First-principles data

- BaY5Zn6 (Cmmm): DFT-r2SCAN ρλ along the worst axis 25.7 ×10⁻¹⁶ Ω m²
- GdGeNiSi (Cmcm): DFT-r2SCAN ρλ along the worst axis 41.7 ×10⁻¹⁶ Ω m²
- CaInSb (I4/mmm): r2SCAN+rVV10 ρλ along the worst axis 25.5 ×10⁻¹⁶ Ω m²
- Am6CdS14Si2 (P3): DFT-r2SCAN ρλ along the worst axis 591 ×10⁻¹⁶ Ω m², current spin polarization 100 %
- Hf2TiCu (P4/mmm): DFT-r2SCAN ρλ along the worst axis 23.4 ×10⁻¹⁶ Ω m²
- TiTa2Nb5 (I4/mmm): DFT-r2SCAN ρλ along the worst axis 7.10 ×10⁻¹⁶ Ω m², current spin polarization 15 %
- La2Ni3RhSi4 (P-4m2): DFT-r2SCAN ρλ along the worst axis 38.1 ×10⁻¹⁶ Ω m²
- Ag5La4Pt2 (P2/m): DFT-r2SCAN ρλ along the worst axis 27.3 ×10⁻¹⁶ Ω m²
- CaHfMg14 (P4/mmm): DFT-r2SCAN ρλ along the worst axis 18.1 ×10⁻¹⁶ Ω m²
- Al2MnTa (P4mm): DFT-r2SCAN ρλ along the worst axis 25.8 ×10⁻¹⁶ Ω m²
- AlY (Pbcm): DFT-r2SCAN ρλ along the worst axis 55.0 ×10⁻¹⁶ Ω m²
- Mg2MnS8Ti3 (R-3m): DFT-r2SCAN ρλ along the worst axis 166 ×10⁻¹⁶ Ω m², current spin polarization 100 %